Task: estimate the r²SCAN+D3(BJ) result for an isolated sheet of rhombohedral HfZrSnS₆ [#146] (2 layers).
Answer: VBM depth below vacuum 6.95 eV

Task: estimate the optB88-vdW result for a film, in (100) orientation, of Rb₂NbO₃F (about 10 Å thick, with K for the outermost Rb).
Answer: VBM depth below vacuum 4.37 eV

Q: What does vdW-DF3-opt2 give for a (101̄0)-oriented surface of hexagonal CdZn₂S₂Se [#186] (3.4 Å film)?
A: The VBM depth below vacuum is 5.90 eV.

Q: What does HISS give for a (100)-oriented surface of orthorhombic In₂W₃O₁₂ (13.5 Å film)?
A: The VBM depth below vacuum is 10.02 eV.

Q: What does mBEEF give for a (001)-oriented surface of monoclinic MgY₂F₈ [#12] (12.9 Å film)?
A: The VBM depth below vacuum is 8.55 eV.

Q: What does HSE06 give for a (101̄0)-oriented surface of hexagonal BaO [#194] (7.8 Å film)?
A: The VBM depth below vacuum is 3.52 eV.
In the lab, BaO (Fm-3m) shows an ionisation energy of 5 eV (photoemission threshold).

Q: What does HSE06 give for a (001) film of Sr2NF (about 13 Å thick, with Cl for the outermost F)?
A: The VBM depth below vacuum is 3.64 eV.

Task: estimate the LDA result for a (001)-oriented surface of tetragonal ordered Si₀.₅Ge₀.₅ [#91] (6.9 Å film, hydrogen-capped).
Answer: VBM depth below vacuum 5.20 eV

Task: estimate the r2SCAN result for a (010)-oriented surface of monoclinic ordered Mg₀.₅Cd₀.₅S₀.₅Se₀.₅ [#6] (18.7 Å film).
Answer: VBM depth below vacuum 6.29 eV

Task: estimate the HSE06 result for a (100)-oriented surface of tetragonal Cs₂TiBr₅I [#107] (3.8 Å film).
Answer: VBM depth below vacuum 6.64 eV

Q: What does HSE06 give for a (110)-oriented surface of orthorhombic Sn₂OFBr [#67] (7.7 Å film)?
A: The VBM depth below vacuum is 5.60 eV.

Q: What does LDA give for a (112̄0)-oriented surface of trigonal Ba₂SH₂ [#164] (8.9 Å film)?
A: The VBM depth below vacuum is 4.00 eV.

Task: estimate the HSE06 result for a (010)-oriented surface of monoclinic Cu₂CdSiSSe₃ [#8] (8.0 Å film).
Answer: VBM depth below vacuum 6.25 eV

Q: What does r²SCAN+rVV10 give for an isolated sheet of orthorhombic TlOCl [#59] (3 layers)?
A: The VBM depth below vacuum is 7.81 eV.

Q: What does vdW-DF-C09 give for a (100)-oriented surface of orthorhombic SnGe₅ [#36] (12.3 Å film, hydrogen-capped)?
A: The VBM depth below vacuum is 4.32 eV.

Q: What does HSE06 give for a (100)-oriented surface of orthorhombic AlSiP₃ [#62] (5.9 Å film) (remark: doubtful: the cells may differ in a second way, such as a distortion that only some of them made, so their differences needn't come from the stated change)?
A: The VBM depth below vacuum is 5.62 eV.

Task: estimate the HSE03 result for the (010) surface of CsVCl6 [C2/m] (6.9 Å film).
Answer: VBM depth below vacuum 7.75 eV

Q: What does r2SCAN give for a (112̄0)-oriented surface of trigonal Th₂N₂Se [#164] (6.0 Å film)?
A: The VBM depth below vacuum is 3.97 eV.

Q: What does PBEsol+D3(BJ) give for the (11-20) surface of GaAl3N2P2 [P3m1] (8.7 Å film)?
A: The VBM depth below vacuum is 5.01 eV.

Q: What does LDA give for a (100)-oriented surface of tetragonal BaAl₂S₄ [#97] (15.3 Å film)?
A: The VBM depth below vacuum is 6.35 eV.

Task: estimate the HSE12 result for an isolated sheet of trigonal SbSeCl [#156] (3 layers) (remark: doubtful).
Answer: VBM depth below vacuum 4.63 eV

Q: What does HSE06+D3 give for an isolated sheet of trigonal CdI₂ [#164] (2 layers)?
A: The VBM depth below vacuum is 7.00 eV.

Task: estimate the r2SCAN result for a (110)-oriented surface of monoclinic Sr₅N₂Se₂ [#12] (9.2 Å film).
Answer: VBM depth below vacuum 3.58 eV

Q: What does r²SCAN+D3(BJ)-ATM give for a (010)-oriented surface of monoclinic ordered Mg₀.₂₅Cd₀.₂₅Zn₀.₅Se [#8] (8.2 Å film)?
A: The VBM depth below vacuum is 6.13 eV.

Task: estimate the r2SCAN result for a film, in (110) orientation, of Sr₂V₂O₇ (about 12 Å thick (on the ordered crystal's own axes), with S for the outermost O).
Answer: VBM depth below vacuum 6.66 eV

Task: estimate the PBEsol result for a (110)-oriented surface of monoclinic Y₂V₂O₇ [#12] (16.0 Å film).
Answer: VBM depth below vacuum 3.11 eV

Task: estimate the r2SCAN result for the (100) surface of GdF3 [Pnma] (9.8 Å film).
Answer: VBM depth below vacuum 7.71 eV

Task: estimate the r²SCAN+D3(BJ) result for a (101)-oriented surface of tetragonal Rb₂TiCl₄Br₂ [#139] (11.7 Å film).
Answer: VBM depth below vacuum 6.63 eV

Task: estimate the MS-PBEl result for an isolated sheet of monoclinic ordered MoSe₀.₅Te₁.₅ [#10] (1 layer) (remark: doubtful).
Answer: VBM depth below vacuum 4.82 eV

Q: What does r2SCAN give for the (11-20) surface of InSiO3 [P-31m] (9.5 Å film)?
A: The VBM depth below vacuum is 7.43 eV.

Task: estimate the r2SCAN result for a sheet of V2CdCl6 [C2/m] (2 layers) (remark: not the ground state).
Answer: VBM depth below vacuum 5.36 eV

Task: estimate the r2SCAN result for a (001)-oriented surface of monoclinic Rb₂ZrCl₂I₄ [#12] (19.2 Å film).
Answer: VBM depth below vacuum 5.82 eV